Simulation summary

We ran HISS+SOC on the As_Si defect in Y2PtSi3 (P6/mmm) (on 1 of 12 sublattice sites) and found that its mean density of states in a window of roughly ±0.4 eV centred on E_F is 0.243 states/eV per atom. When the Cd_Hg defect in Ag2HgSnSe2Te2 (Fmm2) (on 1 of 4 sublattice sites) is calculated with r2SCAN, the lattice parameter a is 8.745 angstrom, the lattice constant b is 8.992 angstrom, the lattice parameter c is 12.62 angstrom, the mean distance between the dopant and its 4 nearest neighbours is 2.780 angstrom and the relative change in volume per atom is -0.117 %. When Nb3Mo4 (R-3) is calculated with PBEsol, the ΔE_f is -0.12 eV/atom. When Fe substituting for Co (6-fold site) in Sc3Co2In4 (P-6) (1 in 6) is calculated with MACE-MPA-0 (machine-learned potential), the substitutional energy is 0.56 eV. When a (101)-oriented Ni2AuSn surface (I4/mmm) (8.8 Å thick film) is calculated with r2SCAN, the surface energy σ is 1.07 J m⁻². We ran HSE06+D3 on B4TeSe3S4 (P1) and found that its harmonic average of the effective mass of holes over crystal directions is 0.859 mₑ. When the neutral Mg_i defect in Mg2RhIn3 (Pmma) (relative to the pure elements, supercell of 24 atoms) is calculated with PBEsol, the ΔE_f is 1.43 eV. When the neutral Ar_i defect in CsCuSe4 (P2_12_12_1) (48-atom supercell) is calculated with HSEsol, the calculated widest DOS gap near the Fermi level E_F is 1.914 eV and the calculated HOMO-LUMO gap is 1.914 eV. When the Ir_Co defect in FeCoNi2B2 (Cm) (on 1 of 6 sublattice sites) is calculated with r2SCAN (remark: doubtful), the total spin magnetic moment of the cell is 25.84 μB. When Sn substituting for Sb in Ti4AuSbN2 (P-6m2) (1 in 4) is calculated with PBEsol, the substitutional energy is -0.31 eV. When the neutral Pd_Zn defect in TiPdZnAl (F-43m) (relative to the pure elements, supercell of 32 atoms) is calculated with SCAN+rVV10 (remark: doubtful: it includes the strain energy of another functional's geometry), the ΔE_f is -1.35 eV. When a (100)-oriented HgZn4S3Se2 surface (Imm2) (3.9 Å thick film) is calculated with HSE06, the calculated band gap is 2.94 eV. When the neutral V_Si defect in Ti5Si (R32) (24-atom supercell, Ti-rich conditions) is calculated with r2SCAN-L (remark: doubtful: it includes the strain energy of another functional's geometry), the ΔE_f is 2.45 eV. When the Ta_Pt defect in Pt2B (P6_3/mmc) (on 1 of 16 sublattice sites) is calculated with BLYP (remark: doubtful: it includes the strain energy of another functional's geometry), the substitutional energy is -0.59 eV. We ran r2SCAN on the Al_In defect in Mg3La3AuIn2 (P31m) (on 1 of 12 sublattice sites) and found that its lattice parameter a is 7.762 angstrom, its lattice parameter c is 4.753 angstrom, its mean distance between the dopant and its 9 nearest neighbours is 3.215 angstrom and its relative change in volume per atom is -0.386 %. When the neutral V_Hf defect (13-fold site) in Hf6MnSn2 (P-62m) (relative to the pure elements, supercell of 27 atoms) is calculated with OFR2 (remark: doubtful: it includes the strain energy of another functional's geometry), the ΔE_f is 2.26 eV.